At the BEEF-vdW level, Ga3In2Sb5 (I-4m2, no. 119) shows an energy of formation of -0.13 eV/atom.